Simulation summary

With r2SCAN, we obtain for MgP₄ (P2₁/c) a bulk modulus of 63 GPa.

With r2SCAN+rVV10, we obtain for CsCoScSe₃ (Cmcm) a net magnetic moment of 0.00 μB per atom.

Calculations on NbOsSb (F-43m) with r2SCAN+rVV10 yield a bulk modulus of 201 GPa.

With r2SCAN, we obtain for LuU₂N₃ (I4/mmm) a volume of 14.2 Å³ per atom.

Calculations on CsYGeS₄ (P2₁2₁2₁) with r2SCAN+rVV10 yield a net magnetic moment of 0.00 μB per atom.

With r2SCAN, we obtain for Ti₃ZnGa₄Al₂ (Cmmm) a net magnetic moment of 0.00 μB per atom.

With r2SCAN+rVV10, we obtain for RbBiZrS₄ (Pnma) a formation energy of -1.32 eV per atom.

Calculations on Cs₂VAs₂ (Ibam) (element: V) with PBEsol+U+V yield a mean U by linear response of 5.75 eV, a mean V to the ligands by linear response of 0.65 eV and a d share of the valence-band top by PBEsol+U+V of 0.0 %.